Compound; Space group; Case; Functional; Remark; Result
Cu4AgGa; Cmmm, No. 65; -; optB88-vdW; -; N(E) within ~0.2 eV of E_F 0.293 states/eV per atom
Pt2RhAl3; P4/mmm, No. 123; -; DFT-HSE06; -; N(E) within ~0.2 eV of E_F 0.260 states/eV per atom
YLuAu2In4; Amm2, No. 38; at the lattice parameters of YLuNi2In4; DFT-PBEsol; -; N(E) within ~0.2 eV of E_F 0.374 states/eV per atom
zinc-blende cobalt mononitride; -; -; DFT-PBEsol; -; "N(E) within ~0.2 eV of E_F 0.708 states/eV per atom; mean carrier speed at the Fermi energy 5.057 10⁵ m/s"
Nb7Sn; I4/mmm; -; DFT-HSE06; -; N(E) within ~0.2 eV of E_F 0.961 states/eV per atom
MoTiTe4; P2/m, No. 10; -; GAM; doubtful: a missing or small moment may come from starting with too little spin, or none; N(E) within ~0.2 eV of E_F 0.776 states/eV per atom
MnGa2Al6; P-62m, No. 189; uniaxial ε_[0001] = +2%, ε_⊥ = 0; DFT-HSE06; doubtful; N(E) within ~0.2 eV of E_F 0.266 states/eV per atom
Co3AgCu4; Pmm2, No. 25; at the lattice parameters of Pt3AgCu4; DFT-r2SCAN; -; "N(E) within ~0.2 eV of E_F 0.591 states/eV per atom; spin polarisation of the electronic states near the Fermi level -50.77 %; largest single-site spin moment (m_max) 2.041 μ_B"
CuInSn; R-3m, No. 166; -; WC; -; N(E) within ~0.2 eV of E_F 0.380 states/eV per atom
HfWZr2Si4; Pmm2, No. 25; at the lattice parameters of HfWTi2Si4; DFT-PBEsol; -; N(E) within ~0.2 eV of E_F 0.500 states/eV per atom
orthorhombic Ti3Sn; -; at 8 gigapascals; DFT-HSE06; -; N(E) within ~0.2 eV of E_F 0.565 states/eV per atom
Ca6Zn2N; Fm-3m, No. 225; -; DFT (LDA); doubtful; N(E) within ~0.2 eV of E_F 0.897 states/eV per atom
Cu3AsSe4; Pm, No. 6; at the lattice parameters of Cu3AsS4; DFT-HSE06; -; N(E) within ~0.2 eV of E_F 0.328 states/eV per atom
rock-salt GaAs; Fm-3m; -; LDA (VWN); -; "N(E) within ~0.2 eV of E_F 0.555 states/eV per atom; mean carrier speed at the Fermi energy 9.508 10⁵ m/s"
ScCuAl4Ge2; R-3m, No. 166; +3.6% shear deformation between [0001] and [11-20]; DFT-HSE06; -; "N(E) within ~0.2 eV of E_F 0.152 states/eV per atom; E(ε) − E(0) 4.450 meV per atom; shear stress τ 2.195 GPa"
CeCoNiAs2; P4/nmm, No. 129; -; SOGGA; -; N(E) within ~0.2 eV of E_F 0.805 states/eV per atom
BaAu; Pnma, No. 62; under uniaxial strain of +1.5% in the [010] direction; PBEsol+D3(BJ); -; N(E) within ~0.2 eV of E_F 0.635 states/eV per atom
Fe5Pt3; I-4m2, No. 119; -; DFT-PBEsol; -; "N(E) within ~0.2 eV of E_F 1.008 states/eV per atom; spin polarisation of the electronic states near the Fermi level -35.33 %; largest single-site spin moment (m_max) 2.868 μ_B"
Ti2AlC MAX phase; P63/mmc, No. 194; under uniaxial strain of -1% in the [1-100] direction; DFT-HSE06; -; "N(E) within ~0.2 eV of E_F 0.240 states/eV per atom; E(ε) − E(0) 1.453 meV per atom; uniaxial stress (tension positive) -3.368 GPa"
FeSi-type chromium monosilicide; -; -; vdW-DF2; doubtful: the average over energy may be far from the value at the Fermi level itself, and can even change the other way; N(E) within ~0.2 eV of E_F 1.055 states/eV per atom
La4RhAg3; Pmm2, No. 25; -2.25% (100) biaxial strain; DFT-r2SCAN; -; "N(E) within ~0.2 eV of E_F 0.855 states/eV per atom; E(ε) − E(0) 6.440 meV per atom; average in-plane normal stress (+ tensile, − compressive) -1.616 GPa"
Sn2PSe2; R-3m; +0.8% uniaxial strain along [11-20]; MS0; -; N(E) within ~0.2 eV of E_F 0.221 states/eV per atom
FeSi-type RhSn; -; at 1.5 gigapascals; BEEF-vdW; -; N(E) within ~0.2 eV of E_F 0.320 states/eV per atom
Mn8Ge; I4/mmm, No. 139; -; DFT (LDA); -; N(E) within ~0.2 eV of E_F 1.228 states/eV per atom
PdNiGe2; P21/m, No. 11; under uniaxial strain of -1.2% in the [001] direction; DFT-HSE06; -; "N(E) within ~0.2 eV of E_F 0.249 states/eV per atom; E(ε) − E(0) 0.651 meV per atom; uniaxial stress (tension positive) -1.075 GPa"
CoNiAg6; Cmmm, No. 65; -; DFT-HSE06; -; "N(E) within ~0.2 eV of E_F 0.257 states/eV per atom; largest single-site spin moment (m_max) 2.338 μ_B"
Fe3CoPt4; C2/m; -; mBEEF; -; "N(E) within ~0.2 eV of E_F 0.452 states/eV per atom; spin polarisation of the electronic states near the Fermi level -34.97 %; largest single-site spin moment (m_max) 3.287 μ_B"
SrPtGe3; I4mm, No. 107; under biaxial strain of -4.5% in the (001) plane, other dimensions fixed; DFT-PBEsol; -; "N(E) within ~0.2 eV of E_F 0.273 states/eV per atom; E(ε) − E(0) 56.20 meV per atom; average in-plane normal stress (+ tensile, − compressive) -10.97 GPa"
Mg4Pd3In; P4/mmm, No. 123; under uniaxial strain of +2.4% in the [001] direction; optB88-vdW; -; N(E) within ~0.2 eV of E_F 0.316 states/eV per atom
dicalcium nitride (Ca2N); R-3m, No. 166; -; HSE06+D3(BJ); -; "N(E) within ~0.2 eV of E_F 0.222 states/eV per atom; mean carrier speed at the Fermi energy 6.123 10⁵ m/s"
Y2Pd3ZnSi4; P-4m2, No. 115; +2% (001) biaxial strain; r²SCAN+D3(BJ); -; "N(E) within ~0.2 eV of E_F 0.276 states/eV per atom; E(ε) − E(0) 4.996 meV per atom; average in-plane normal stress (+ tensile, − compressive) 2.629 GPa"
Ca5PdAg4; P4/mmm, No. 123; under uniaxial strain of +1% in the [100] direction; r²SCAN+SOC; -; "N(E) within ~0.2 eV of E_F 0.574 states/eV per atom; E(ε) − E(0) 0.383 meV per atom; uniaxial stress (tension positive) 0.390 GPa"